Calculated properties

| Formula | System | Theory | Remark | Length of the O–H bond [Å] | O–O bond length [Å] | Height h above the top non-H atom of the adsorbate-free slab [Å] |
|---|---|---|---|---|---|---|
| α-cristobalite SiO2 (101) with silanol number αOH = 4.9 nm⁻² (single silanols) | O atom (in C4H10AlO4; bonded to H and O) of the adsorbed product of the step O-AlMe(OiPr)* + O3 → O-AlMe(OCMe2-OOOH)* (earlier: AlMe2(OiPr) monomer binds at O-H and loses Me as CH4), surface coverage 0.61 nm⁻² | r²SCAN+rVV10 | the product may have lower forms | 0.97 | 1.42 | 1.5 |